PW91 predicts that WTaS4 [P-3m1] (remark: doubtful: it includes the strain energy of another functional's geometry) has a heat of formation of -0.9 eV atom⁻¹.
LDA gives Nb3TiO8 [C2/m] (remark: doubtful: it includes the strain energy of another functional's geometry) a heat of formation of -3.0 eV atom⁻¹.
PET-OMat-S (machine-learned potential) predicts that orthorhombic OsB2 has a heat of formation of -0.2 eV atom⁻¹.
MACE-MPA-0 (machine-learned potential) predicts that BeAu4S6 [R-3m] (remark: without LO-TO splitting) has a highest optical phonon frequency at Γ of 296 1/cm.
GGA-PBEsol gives ScBi2GaO6 [R3] a heat of formation of -2.0 eV atom⁻¹.
TASK predicts that LaSi2NbO8 [I-4m2] (at the lattice parameters of YSi2NbO8) (remark: doubtful) has an electron band mass of 3.95 m_0.
SevenNet-l3i5 (machine-learned potential) predicts that MgCo6Ga6 [P6/mmm] has a G_VRH of 52.39 GPa, a polycrystalline Young's modulus (Hill) of 140.3 GPa, a C11 of 214.6 GPa, a C12 of 119.3 GPa, a C13 of 88.50 GPa and a C33 of 290.1 GPa.
GGA-PBE gives Au4In3Sn [Pmm2] (-1.5% biaxial strain in the (010) plane) a maximum first-shell bond length around tin of 3.096 Å.
GGA-PBE gives a nanosheet of SnSe (under an in-plane biaxial strain of -2%) an EA of 3.4 eV.
GGA-PBE predicts that Sr2GaNbO6 [Fm-3m] (remark: doubtful) has an electron band mass of 1.31 m_0.
GGA-PBEsol gives HfSiC2 [P3m1] (under uniaxial strain of +2% in the [0001] direction) (remark: doubtful) an electron band mass of 0.37 m_0.
PET-OMat-S (machine-learned potential) predicts that PtNiSi [F-43m] has an average volume per atom of 15 Å³/atom.